TaSr2O4 (No. 139) by LDA → density of states within about 0.2 eV of the Fermi level 0.358 states/eV per atom